When the (110) surface of MgPdAu6 (Fmmm) (7.0 Å film) is calculated with r2SCAN meta-GGA, the mean nearest-neighbor separation is 2.846 Å, the geometric slab thickness excluding atomic radii is 4.788 Å and the closest atom–atom distance is 2.789 Å.
We ran DFT-LDA on Pd at the Ru position (site 1 of 4) in Ru4Rh3Co5 (P3m1) (with 25% palladium) and found that its electronic density of states near the Fermi level (within about 0.4 eV) is 1.305 states/eV per atom, its spin polarization near E_F is -3.40 %, its total spin magnetic moment of the cell is 7.307 Bohr magnetons and its maximum site-projected spin moment is 1.757 Bohr magnetons.
When Pb at the Ba position in Ba2MnO4 (I4/mmm) (substituted fraction x = 1/10) is calculated with r2SCAN meta-GGA (remark: not the ground state), the unit-cell parameter a is 3.921 Å, the c is 13.26 Å, the average bond length at the dopant site (9 nearest neighbors) is 2.705 Å and the lattice volume change on a per-atom basis is -0.457 %.
We ran DFT (PBEsol) on RbNa2TaSe4 (I-42m) and found that its volume is 31.0 Å³ per atom.
When Mg4PdAg2Si (C2/m) is calculated with MGGAC, the electronic density of states near the Fermi level (within about 0.4 eV) is 0.273 states/eV per atom.
We ran rev-vdW-DF2 on a 2D form of Pb5SnSe6 (Amm2) (2 monolayers) (remark: doubtful) and found that its directional harmonic mean hole mass ⟨1/m_h*⟩⁻¹ is 0.228 m0.
We ran r2SCAN meta-GGA on Y5GaAl4 (110) (P4/mmm) (film thickness 10.1 Å) and found that its work function φ is 3.30 eV.
We ran HISS on TcP3 (010) (Pnma) (film thickness 4.6 Å) and found that its CBM depth below vacuum is 3.75 eV.